GaNb2PbSb2 (space group #115); DFT-HSE06; density of states within about 0.2 eV of the Fermi level 0.309 states/eV per atom; shear modulus (Hill average) 82.73 GPa; Young's modulus (Hill average) 203.0 GPa; elastic constant C11 204.8 GPa; elastic constant C12 100.1 GPa; elastic constant C13 57.13 GPa
LiAgAl2 (space group P4/mmm), on the lattice of PdAgAl2; DFT-PBEsol; density of states within about 0.2 eV of the Fermi level 0.289 states/eV per atom; mean Fermi velocity 8.872 10⁵ m/s; Drude plasma energy (mean over directions) 6.823 eV; Drude plasma energy (in the basal plane) 6.520 eV; Drude plasma energy (along c) 7.391 eV; resistivity times mean free path, ρλ (mean over directions) 10.55 10⁻¹⁶ Ω m²
Ta3V2CN4 (space group P3m1); DFT-HSE06; density of states within about 0.2 eV of the Fermi level 0.227 states/eV per atom
InY2P (space group #166); AM05 (remark: doubtful: the average over energy may be far from the value at the Fermi level itself, and can even change the other way); density of states within about 0.2 eV of the Fermi level 0.503 states/eV per atom
SnIn5 (space group #12); DFT-PBEsol; density of states within about 0.2 eV of the Fermi level 0.424 states/eV per atom; Drude plasma energy (mean over directions) 9.235 eV; resistivity times mean free path, ρλ (mean over directions) 8.188 10⁻¹⁶ Ω m²
CoYLa (space group #71), +1.6% uniaxial strain parallel to [100]; DFT-HSE06; density of states within about 0.2 eV of the Fermi level 0.640 states/eV per atom; energy relative to the unstrained cell 1.447 meV/atom; uniaxial stress, positive in tension 1.142 GPa
ZnAg2La (space group #166); DFT-r2SCAN; density of states within about 0.2 eV of the Fermi level 0.683 states/eV per atom; mean Fermi velocity 4.838 10⁵ m/s; Drude plasma energy (mean over directions) 5.093 eV; Drude plasma energy (in the basal plane) 5.814 eV; Drude plasma energy (along c) 3.193 eV; resistivity times mean free path, ρλ (mean over directions) 11.62 10⁻¹⁶ Ω m²
PtNbTa (space group #69), with the lattice vectors of TaNbCo; DFT-r2SCAN; density of states within about 0.2 eV of the Fermi level 0.785 states/eV per atom; Drude plasma energy (mean over directions) 3.984 eV; resistivity times mean free path, ρλ (mean over directions) 11.57 10⁻¹⁶ Ω m²
Si5C (space group #156), biaxially strained by +0.8% in the (0001) plane; DFT (LDA); density of states within about 0.2 eV of the Fermi level 0.130 states/eV per atom; energy relative to the unstrained cell 1.123 meV/atom; mean in-plane stress, positive in tension 1.489 GPa
Ag2Si (space group #166), with the lattice vectors of Li2Si; WC; density of states within about 0.2 eV of the Fermi level 0.235 states/eV per atom
Ga4N3As (space group P3m1), -3% uniaxial strain along [1-100]; DFT (LDA); density of states within about 0.2 eV of the Fermi level 0.131 states/eV per atom
CaLaCu4 (space group Imm2); DFT-r2SCAN; density of states within about 0.2 eV of the Fermi level 0.541 states/eV per atom
AlCo2Mn (space group #225); TM (remark: doubtful: the average over energy may be far from the value at the Fermi level itself, and can even change the other way); density of states within about 0.2 eV of the Fermi level 0.506 states/eV per atom
ordered Zr0.5Ti0.5Te2 (space group #10), -1% uniaxial strain parallel to [001]; optB88-vdW (remark: doubtful); density of states within about 0.2 eV of the Fermi level 0.375 states/eV per atom
Sn2Pd3Mg2 (space group #160); DFT (LDA); density of states within about 0.2 eV of the Fermi level 0.374 states/eV per atom
CuRu4Ta3 (space group #47); DFT-PBEsol; density of states within about 0.2 eV of the Fermi level 0.358 states/eV per atom; shear modulus (Hill average) 91.54 GPa; Young's modulus (Hill average) 246.2 GPa; Poisson's ratio (Hill average) 0.345; longitudinal speed of sound in a polycrystal 5.216 km/s; transverse speed of sound in a polycrystal 2.540 km/s
InPdTa (space group #63); DFT-PBEsol; density of states within about 0.2 eV of the Fermi level 0.421 states/eV per atom; shear modulus (Hill average) 52.07 GPa; Young's modulus (Hill average) 141.6 GPa; Drude plasma energy (mean over directions) 3.324 eV; resistivity times mean free path, ρλ (mean over directions) 19.99 10⁻¹⁶ Ω m²; Poisson's ratio (Hill average) 0.360
C15 Cr2Ti, biaxially strained by +3% in the (001) plane; HSEsol; density of states within about 0.2 eV of the Fermi level 0.354 states/eV per atom; energy relative to the unstrained cell 18.45 meV/atom; mean in-plane stress, positive in tension 7.485 GPa
Zr3B4 (space group #71), with the lattice vectors of Nb3B4; DFT-PBEsol; density of states within about 0.2 eV of the Fermi level 0.415 states/eV per atom
TiHf3CN3 (space group #221); DFT (LDA); density of states within about 0.2 eV of the Fermi level 0.346 states/eV per atom; shear modulus (Hill average) 198.1 GPa; Young's modulus (Hill average) 485.9 GPa; elastic constant C11 641.5 GPa; elastic constant C12 123.3 GPa; elastic constant C44 165.3 GPa
Al8Ga (space group I4/mmm); DFT-r2SCAN; density of states within about 0.2 eV of the Fermi level 0.379 states/eV per atom
SnPt2Sr2 (space group #71); WC; density of states within about 0.2 eV of the Fermi level 0.540 states/eV per atom
L12-ordered CuAu3, +2.4% shear deformation between [110] and [001]; DFT-PBEsol (remark: doubtful: the k-mesh, or the interpolation on it, may be too coarse); density of states within about 0.2 eV of the Fermi level 0.304 states/eV per atom; mean Fermi velocity 8.451 10⁵ m/s
BiTe2 (space group #12); DFT-PBEsol; density of states within about 0.2 eV of the Fermi level 0.440 states/eV per atom